Simulation summary

Q: What does optB88-vdW//r²SCAN+rVV10 give for an inhibitor layer of (dimethylamino)trimethylsilane (bound by SiMe3(NMe2) → SiC5H14N* + ½ H2) on bare Cu(110) (1.08 nm² cell) (remark: r2SCAN+rVV10 missed its lab check on layers' densities and losses)?
A: The reaction energy per added molecule from 0 to 0.9 per nm² is -0.63 eV, the reaction energy per added molecule from 0.9 to 1.9 per nm² is -0.61 eV and the reaction energy per added molecule from 1.9 to 2.8 per nm² is 0.65 eV.

Q: What does rev-vdW-DF2//r²SCAN+rVV10 give for an inhibitor layer of 1,3-diisopropylimidazol-2-ylidene (bound by IiPr + H* → C9H17N2*) on methylated amorphous SiO2 with 2.8 Si-CH3/nm² and 1.4 OH/nm² (model of SiOCH) (cell footprint 1.45 nm²) (remark: r2SCAN+rVV10 missed its lab check on layers' densities and losses; one more molecule would fit; one patch of a glass that a learned potential made; the slab may have a lower form)?
A: The reaction energy per added molecule from 0 to 0.7 per nm² is -1.56 eV and the reaction energy per added molecule from 0.7 to 1.4 per nm² is -1.00 eV.